formula	symmetry	case	method	remark	net spin moment [μ_B/atom]	experiment
MnO	P42/mmc	-	PBEsol+SOC	not the ground state	1.60	-
BaIrSiO6	P312	-	HSE12s	-	0.33	-
Zr3Ir6FeCo2	C2/m	-	LDA (VWN)	not the ground state	0.17	-
Ca2ZnNiRu	Cm	-	r2SCAN	-	0.19	-
Mn2PtNi9	P-3m1	-	r2SCAN	-	1.20	-
PtNi3O6	R3	ε_biax = +3% in the (0001) plane	AM05	-	0.00	-
gamma′-trinickel aluminide	-	ε_biax = -0.8% in the (001) plane	WC	-	0.09	unstrained Ni3Al (L12, Pm-3m): saturation moment per atom 0.0575 μB
MoCo4Al3	P4/mmm	-	r²SCAN+rVV10	-	0.39	-
D019 WCo3	P63/mmc	-2% biaxial strain in the (0001) plane	PBEsol	-	0.16	-
Mn2CSb	P63/mmc	-	r²SCAN+SOC	-	1.31	-
NbVF6	I4/mmm	uniaxial strain ε = -0.5% along [110]	PBEsol+SOC	-	0.00	-
CoWMo6	C2/m	-	HSE03	not the ground state	0.28	-